Zr3C2Si [P63/mmc] by rVV10 -> N(E) within ~0.4 eV of E_F 0.295 states/eV per atom
Ni4CrZr [F-43m] by MS1 (remark: not the ground state) -> N(E) within ~0.4 eV of E_F 0.817 states/eV per atom, spin polarisation in the vicinity of the Fermi level 0.96 %, largest local spin magnetic moment μ_spin 3.504 μB
Ti3B4 [C2/m], Ag substituting for Ti (7-fold site), 1 in 15 by hybrid DFT (HSE06) -> N(E) within ~0.4 eV of E_F 0.258 states/eV per atom
CsCl-type InRh [Pm-3m], Cu_In center, substituted fraction x = 1/16 by DFT (r2SCAN) -> N(E) within ~0.4 eV of E_F 0.396 states/eV per atom
Y2CoPdC [P4/mmm], Cd substituting for Pd, 1 in 6 by r2SCAN+rVV10 -> N(E) within ~0.4 eV of E_F 0.448 states/eV per atom
PtZn2Al [P63/mmc], Sn substituting for Al, 1 in 8 by AM05 -> N(E) within ~0.4 eV of E_F 0.214 states/eV per atom
Al7Cu2Ca3 [C2/m] by DFT-LDA -> N(E) within ~0.4 eV of E_F 0.386 states/eV per atom
TiYMg6 [P4/mmm], neutral V_Ti center, 32-atom host supercell by DFT (PBEsol) -> N(E) within ~0.4 eV of E_F 0.802 states/eV per atom, spin polarisation in the vicinity of the Fermi level 2.55 %, cell spin magnetic moment 6.576 μB, largest local spin magnetic moment μ_spin 1.476 μB